Calculated properties

Hf2Si2O5N2 (amorphous), reaction Hf-N + HF → Hf-F + H-N of one molecule with one Hf-N bond, one 2.09 Å bond picked for low TS energy, with 3 O and 3 N on the attacked Hf and 1 Si and 2 Hf on the leaving N, whose other bonds make 111° and 122° with the reacting bond; rev-vdW-DF2 on r2SCAN+rVV10 geometries (remark: the same calculation in r2SCAN+rVV10 missed its lab check on reaction energies; a learned potential made the glass; other bonds change too; the search is unsure in glasses with a metal; the molecule falls apart with no barrier; the attacked bond doesn't fully break); energy of reaction from the separated gas molecule and glass, negative when energetically favored -1.51 eV
splitting of surface-bound CHNH into surface-bound HCN and one hydrogen adatom on the nickel/silicon-terminated (010) face of NiSi (b the shortest axis, c the longest); rev-vdW-DF2 (remark: this method missed its lab check); E_a from the adsorbed reactant 1.24 eV
4H-SiC(0001) slab with one H adsorbed on every first-layer Si atom, band of the Si-H stretch of SiH bonded to three C (5 modes per cell) at the reacting site before the step Si-H* + HfCl4 → Si-HfCl3* + HCl, 1.0 nm² surface cell; r2SCAN+rVV10; mean bond distance of the stretching bonds 1.490 angstrom; Cartesian harmonic force constant k coupling the two atoms along their bond 15.8 eV/Å²
amorphous Al2O3 between W(110) electrodes, Al atom (bonded to 3 O at 1.76 to 2.05 Å and 2 W at 2.62 to 3.13 Å; 2.3 Å into the amorphous Al2O3 from the electrode's outer plane) in a stack; LAK ΔSCF on r2SCAN geometries (remark: atoms' shifts narrowly missed their lab check; one small model of the interface; the stack has a lower, rebuilt form; the shift's zero is unsure by a few tenths of an eV; the frozen core made Al's shifts 12% off in test molecules); Al 2p XPS chemical shift referenced to the average binding energy of amorphous Al2O3 sites 3 to 5.5 Å from the metal -1.63 eV
wurtzite aluminum nitride, As-for-Al substitution, defect charge -2, As relaxes away from the ideal site; HSE06 (remark: from a small supercell, whose images affect the defect strongly); on-site force constant of As along the softest direction 13.9 eV/Å²; intermediate principal on-site spring constant k_mid of arsenic 13.9 eV/Å²; largest eigenvalue of the on-site force-constant matrix of As 15.1 eV/Å²
Hf1 Ni2 Si2 [I4/mmm, #139], monocrystalline with (111) top facet, current flow in the plane of that facet and normal to [1-10], zero surface specularity; r2SCAN + a Boltzmann size-effect model (remark: not checked against measurements; its bulk resistivity comes from a calculation that missed its lab check); resistivity of a 5 nm wide square wire at 295 K 22.0 uOhm cm; resistivity of a 10 nm wide square wire at 295 K 15.3 uOhm cm; resistivity of a 20 nm wide square wire at 295 K 11.9 uOhm cm
gas-phase reaction Ru(C2H5)Cp(CO)2 + cyclo[NHSiH2NHSiH2] → Ru(NHSiH2NHSiH2CH2CH3)Cp(CO)2, second reactant: a molecular model of a silazane ring of two Si; surface modeled: silicon nitride; r2SCAN-D4//ωB97X-D3(BJ) (remark: not checked against measurements; a structure keeps a stray imaginary mode); ΔH‡ (298 K, singlet path, vs. separated reactants) 188.0 kJ mol⁻¹
Ru(0001) with 4.0 Cl per nm² on its terrace, etch step *RuO2 + *Cl → RuO2Cl(g) (the Ru is an adatom, and takes Cl from the terrace), 1.01 nm² cell; RPBE//r2SCAN+rVV10 (remark: not checked against measurements; a higher saddle may lie on the way; the open-shell product is less sure); overall activation energy with desorption included, taken as the largest climb from any state to a later one 3.04 eV
bare W(110), TaCl5 adsorbed on a full inhibitor layer of butanethiol (bound by BuSH → C4H9* + S* + ½ H2; 2.7 per nm²), 1.48 nm² cell; transition-state theory on optB88-vdW//r2SCAN+rVV10 (remark: not checked against measurements; it binds more strongly between the inhibitors; rates may be too high at low temperature; with estimated vibrations); Arrhenius E_a for molecular desorption at 400 °C 0.83 eV; decadic logarithm of the molecular desorption rate constant in s⁻¹ at 250 °C 8.6; decadic logarithm of the molecular desorption rate constant in s⁻¹ at 400 °C 10.5; decadic logarithm of the molecular desorption rate constant in s⁻¹ at 550 °C 11.6
otherwise H-terminated GaN(000-1), reaction C2H5* → C2H5(g) (desorption of a radical) at a surface N atom, H-covered to 0.75 monolayer, next to an H-covered N, 1.05 nm² periodic surface cell; r2SCAN+rVV10 (remark: not checked against measurements); desorption energy, ΔE_des 3.58 eV
Li4 Sb4 Sr3 [Immm, #71], crystal structure from r²SCAN, cell edges a, b, c in order of increasing length; r2SCAN + SOC (remark: without dispersion, so weakly bound layers or chains may lie too far apart); specific Sharvin conductance, (111) plane 0.0597 ×10¹⁵ S/m²
monoclinic Pt3Si; r2SCAN+rVV10//rev-vdW-DF2; heat of formation -0.53 eV atom⁻¹; vs expt.: Pt3Si (phase not stated): formation enthalpy = -211 kJ/mol, or -0.546 eV/atom (298 K)
β-Ga2O3 (C2/m) with Cl on 2.78% of the O sites (1.6×10²¹ cm⁻³), periodic array of neutral dopants, site beside 3 Ga (1 of them tetrahedral), at the undoped r2SCAN lattice, site symmetry m, no spin-orbit coupling; HSE06 on r2SCAN geometries (remark: not checked against measurements); height of the Fermi level above the conduction band bottom in the undoped crystal with the same free-electron density and a uniform neutralising background 1.434 eV
Si(001) with an overlayer of SiO2 (model 3), Si dangling bond (backed by two Si and one O) with added F (charge 0; 0.2 Å into the Si from the interface; nearest its centre are F at 0.8 Å, Si at 0.8 Å and O at 2.0 Å) in a stack; PBEsol on HSE06 geometries (remark: atoms' shifts narrowly missed their lab check; one small model of the interface); defect-induced initial-state Si 2p CLS of a single atom at 3.8 Å from the centre of the defect -0.01 eV; defect-induced initial-state Si 2p CLS of a single atom at 3.9 Å from the centre of the defect -0.06 eV; defect-induced initial-state Si 2p CLS of a single atom at 4.1 Å from the centre of the defect -0.04 eV; defect-induced initial-state O 1s CLS of a single atom at 4.3 Å from the centre of the defect -0.04 eV; defect-induced initial-state Si 2p CLS of a single atom at 4.3 Å from the centre of the defect 0.01 eV; defect-induced initial-state Si 2p CLS of a single atom at 4.4 Å from the centre of the defect 0.06 eV
β-Si3N4(0001), surface coverage 6.0 NH2 nm⁻² and 6.0 NH nm⁻², reaction Hf-N-H* + AlMe3 → Hf-N-AlMe2* + CH4 (next cycle's ligand exchange; following N-H* + HfCl4 → N-HfCl3* + HCl and then N-HfCl3* + NH3 → N-HfCl2(NH2)* + HCl and then N-HfCl2(NH2)* + NH3 → N-HfCl(NH2)2* + HCl and then N-HfCl(NH2)2* + NH3 → N-Hf(NH2)3* + HCl; the grafted Hf is bonded to one N and two NH2 of the surface), 1.50 nm² supercell; transition-state theory on r2SCAN+rVV10 (remark: this method missed its lab check on barriers); common logarithm of the rate constant in s⁻¹ for the adsorbed reactant to cross the barrier at 100 °C -3.4; common logarithm of the rate constant in s⁻¹ for the adsorbed reactant to cross the barrier at 200 °C -0.1; common logarithm of the rate constant in s⁻¹ for the adsorbed reactant to cross the barrier at 300 °C 2.1; common logarithm of the rate constant in s⁻¹ for the adsorbed reactant to cross the barrier at 400 °C 3.6
bare Mo(110) surface, reaction MoO2Cl2 → MoOCl2* + O* at a full inhibitor layer of methanethiol (bound by MeSH → CH3S* + ½ H2; 7.8 per nm²), surface cell area 1.54 nm²; optB88-vdW//r2SCAN+rVV10 (remark: not checked against measurements; the top may be a constrained point on the way into the layer); apparent activation energy relative to the separated reactants -0.28 eV; E_TS(inhibited) − E_TS(uninhibited), each at its best site 4.35 eV